Simulation summary

triclinic Fe2 O14 P4 Sr1 (space group #2) / r²SCAN+U / phonon free energy at 50 K 93 meV/atom / phonon free energy at 100 K 91 meV/atom / phonon free energy at 200 K 84 meV/atom / phonon free energy at 298 K 70 meV/atom / phonon free energy at 600 K -4 meV/atom / phonon free energy at 1000 K -152 meV/atom
rhombohedral B7 Co3 I1 O13 (space group #161), T = 300 K / r²SCAN+U / lattice contribution to the thermal conductivity along a within one grain of size 100 nm 4.0 W/mK / grain-interior phonon thermal conductivity parallel to b at 100 nm grain size 4.0 W/mK / intragranular κ_lat along the c axis (grain size 100 nm) 4.5 W/mK
orthorhombic Ca2 Mg1 P2 (space group #36) / r²SCAN / energy above the convex hull 0.0 meV/atom / cohesive energy per atom 3.78 eV per atom / density 2.35 g/cm^3
orthorhombic Al4 S7 Zn1 (space group #31) / r²SCAN+rVV10 / mean phonon frequency ⟨ω⟩ for Zn atoms 147 cm-1 / mean phonon frequency ⟨ω⟩ for Al atoms 332 cm-1 / mean phonon frequency ⟨ω⟩ for S atoms 257 cm-1